Simulation summary

reaction Co(iPr-amd)2* → Co(iPr-amd)* + iPr-amd* on Al/Co-terminated CoAl(110), iPr-amd: N,N'-diisopropylacetamidinate | RPBE//rev-vdW-DF2 (remark: the program warned about an electronic state; the saddle has no imaginary mode on a rigid slab; may be bound too weakly, as this method favours another spin; DFT didn't follow the whole path; the reactant is unbound in this method, so this means little) | activation barrier from the adsorbed reactant: 1.41 eV